Q: What does r2SCAN+rVV10 give for a neutral In vacancy defect (next to 1 As and 3 P) in AsIn4P3 (space group Amm2, #38) (32-atom cell) (remark: doubtful: the moment doesn't fit the electron count, so bands are partly filled on this k-mesh)?
A: The net μ_spin per cell is 1.339 μB and the largest local spin magnetic moment μ_spin is 0.177 μB.

Task: estimate the DFT (PBEsol) result for a neutral Al vacancy defect in Al3As4Ga (space group P-43m, #215) (32-atom cell) (remark: doubtful: the moment doesn't fit the electron count, so bands are partly filled on this k-mesh).
Answer: net μ_spin per cell 1.864 μB and largest local spin magnetic moment μ_spin 0.122 μB

Task: estimate the HSEsol result for Hg substituting for B in BAl3N4 (space group P-43m) (1 in 4) (remark: doubtful).
Answer: net μ_spin per cell 0.249 μB and largest local spin magnetic moment μ_spin 0.024 μB

Q: What does DFT-LDA give for Ta at the Ti position in Ba2O6TiZr (space group Amm2, #38) (1 in 4) (remark: doubtful: the moment doesn't fit the electron count, so bands are partly filled on this k-mesh)?
A: The net μ_spin per cell is 0.556 μB and the largest local spin magnetic moment μ_spin is 0.143 μB.

Task: estimate the DFT (PBE) result for Hf2PS15Sn6 (space group Cm, #8) (far pair).
Answer: net μ_spin per cell 2 μB, largest local spin magnetic moment μ_spin 0.544 μB and E(pair) − E(isolated defects) 0.229 eV

Q: What does WC give for N substituting for O (4-fold site) in HgZnO2 (space group P3m1) (1 in 18)?
A: The net μ_spin per cell is 1.014 μB and the largest local spin magnetic moment μ_spin is 0.179 μB.

Q: What does DFT (PBEsol) give for Ge substituting for Bi in Na3BiO4 (space group P2/c) (1 in 4)?
A: The net μ_spin per cell is 0.999 μB and the largest local spin magnetic moment μ_spin is 0.378 μB.

Task: estimate the DFT (PBE) result for N at the O position (site 1 of 2) in AlGa3O6 (space group R3, #146) (8.33% N).
Answer: net μ_spin per cell 1 μB and largest local spin magnetic moment μ_spin 0.513 μB

Task: estimate the DFT (PBEsol) result for S at the I position in a sheet of I2Zn (1 in 24).
Answer: net μ_spin per cell 1 μB and largest local spin magnetic moment μ_spin 0.377 μB

Q: What does r2SCAN+D3(BJ) give for Sb at the Mo position (site 2 of 4) in Mo4S3Se5 (space group Cm, #8) (1 in 8)?
A: The net μ_spin per cell is 1 μB and the largest local spin magnetic moment μ_spin is 0.276 μB.

Task: estimate the HSE06 hybrid DFT result for a neutral interstitial H atom in K6O7Si2 (space group P2_1/c, #14) (30-atom cell) (remark: doubtful).
Answer: net μ_spin per cell 0.000 μB and largest local spin magnetic moment μ_spin 0.000 μB

Q: What does RPBE give for a neutral Mn vacancy in Rb2MnTe2 (space group C2/c) (30-atom cell)?
A: The net μ_spin per cell is 23 μB and the largest local spin magnetic moment μ_spin is 4.299 μB.

Q: What does DFT (PBEsol) give for Ga at the Zn position (site 2 of 4) in Mg2S3Se3Zn4 (space group P3m1, #156) (1 in 12) (remark: doubtful: the moment doesn't fit the electron count, so bands are partly filled on this k-mesh)?
A: The net μ_spin per cell is 0.875 μB and the largest local spin magnetic moment μ_spin is 0.240 μB.

Task: estimate the DFT (PBEsol) result for a neutral Zn vacancy (site 4 of 4) in MgZn2O3 (space group P3m1) (36-atom cell) (remark: doubtful: the moment doesn't fit the electron count, so bands are partly filled on this k-mesh).
Answer: net μ_spin per cell 1.279 μB and largest local spin magnetic moment μ_spin 0.251 μB

Task: estimate the DFT (PBEsol) result for a neutral N-on-Br antisite in ZnN4H8Br2 (space group C2/m) (30-atom cell).
Answer: net μ_spin per cell 1.999 μB and largest local spin magnetic moment μ_spin 1.184 μB

Task: estimate the DFT (PBE) result for a neutral Ga vacancy defect (site 2 of 3) in Ga3InSe4 (space group P2_1/m, #11) (32-atom cell) (remark: doubtful).
Answer: net μ_spin per cell 0.357 μB and largest local spin magnetic moment μ_spin 0.079 μB

Task: estimate the DFT (PBEsol) result for N substituting for O (site 2 of 4) in CdZn2O3 (space group R3) (4.17% N) (remark: doubtful: the k-mesh, or the interpolation on it, may be too coarse).
Answer: net μ_spin per cell 0.500 μB and largest local spin magnetic moment μ_spin 0.112 μB

Task: estimate the r2SCAN meta-GGA result for Cd at the Na position in nitratine (NNaO3) (1 in 8).
Answer: net μ_spin per cell 0.999 μB and largest local spin magnetic moment μ_spin 0.079 μB

Task: estimate the PBE+D3(BJ) result for a neutral Al vacancy defect (4-fold site) in a sheet of Al2H2O3S (32-atom cell).
Answer: net μ_spin per cell 1 μB and largest local spin magnetic moment μ_spin 0.210 μB

Task: estimate the DFT (PBE) result for a neutral N vacancy (site 2 of 4) in Ge3N4 (space group P31c) (28-atom cell) (remark: doubtful: the moment doesn't fit the electron count, so bands are partly filled on this k-mesh).
Answer: net μ_spin per cell 0.552 μB and largest local spin magnetic moment μ_spin 0.027 μB

Task: estimate the DFT-LDA result for a neutral W vacancy defect (site 3 of 3) in MoS8W3 (space group Pmm2, #25) (24-atom cell) (remark: doubtful: the moment doesn't fit the electron count, so bands are partly filled on this k-mesh).
Answer: net μ_spin per cell 0.845 μB and largest local spin magnetic moment μ_spin 0.168 μB

Q: What does PW91 give for Ge at the Sb position (6-fold site) in a sheet of Sb2Se3 (4.17% Ge)?
A: The net μ_spin per cell is 1 μB and the largest local spin magnetic moment μ_spin is 0.190 μB.

Task: estimate the DFT (PBEsol) result for C substituting for N (site 1 of 8) in Ge3Si3N8 (space group Pm) (12.5% C) (remark: doubtful).
Answer: net μ_spin per cell 0.111 μB and largest local spin magnetic moment μ_spin 0.028 μB

Q: What does MS2 give for W at the Ta position in AlO6Pb2Ta (space group P4/mmm, #123) (1 in 4) (remark: doubtful: the moment doesn't fit the electron count, so bands are partly filled on this k-mesh)?
A: The net μ_spin per cell is 0.777 μB and the largest local spin magnetic moment μ_spin is 0.476 μB.